First-principles data

CsK(BF4)2 [R-3m]; DFT-r2SCAN; electrons per atom (filled shells, F 2p) 5.6; band centre from the valence band top (filled shells, F 2p) -1.66 eV
Ti2Cr3Fe [R-3m]; DFT-r2SCAN; nearest neighbours (Cr–Cr) 2.39 Å; nearest neighbours (Cr–Fe) 2.45 Å; nearest neighbours (Ti–Fe) 2.80 Å
LiMoF4 [P21/c]; DFT-HSE06; theoretical band gap 4.0 eV
C4H9Li2MoNO9 [C2/m]; r2SCAN+U+rVV10; distance to the next valence band 0.07 eV
Hg3GaI [P1]; r2SCAN+rVV10; energy of formation -0.1 eV per atom
La2TiPd4Sb3 [P-4m2]; DFT-r2SCAN; mean Bader charge (La) 1.56 e; mean Bader charge (Ti) 1.24 e; mean Bader charge (Pd) -0.91 e; mean Bader charge (Sb) -0.24 e
ZrNbAl4 [F-43m]; DFT-r2SCAN; field gradient Vzz (Zr) 0.00 ×10²¹ V/m²; field gradient Vzz (Nb) 0.00 ×10²¹ V/m²; field gradient Vzz (Al) 0.32 ×10²¹ V/m²; field gradient's asymmetry (Al) 0.00; quadrupole coupling size (Al) 1.13 MHz; highest NQR line (Al) 0.339 MHz
SrIrGa5 [P4/mmm]; DFT-r2SCAN; states at Fermi level with spin-orbit coupling 0.29 per eV per atom
Ti6NbSb [Amm2]; DFT-r2SCAN; electrons per atom (filled shells, Ti 3d) 2.9; band centre from the Fermi level (filled shells, Ti 3d) -1.21 eV; electrons per atom (filled shells, Nb 4d) 4.6; band centre from the Fermi level (filled shells, Nb 4d) -1.40 eV; electrons per atom (filled shells, Sb 5s) 1.5; band centre from the Fermi level (filled shells, Sb 5s) -10.59 eV
CrGeAsO [Pmc21]; DFT-r2SCAN; mean Bader charge (Cr) 1.08 e; mean Bader charge (Ge) 1.15 e; mean Bader charge (As) -0.92 e; mean Bader charge (O) -1.31 e
RaSnTeO6 [P312]; r2SCAN shifted to the HSE06 gap; refractive index at long wavelengths 1.79; electronic permittivity 3.20; refractive index at 589 nm 1.81; birefringence at long wavelengths 0.022; birefringence at 589 nm 0.023; Abbe number 43
LiGd(CN2)2 [P21/m]; DFT-r2SCAN; theoretical band gap 3.3 eV
Pb2As2Po5 [P-3m1]; r2SCAN+rVV10; energy of formation -0.1 eV per atom
La5Al3 [I4/mcm]; DFT-r2SCAN; mean Bader charge (La) 0.90 e; mean Bader charge (Al) -1.50 e
LaNi3Si2 [P63/mmc]; DFT-r2SCAN; bulk modulus 135 GPa
KBaCrO4 [Pnma]; r2SCAN+U; volume 17 Å³ per atom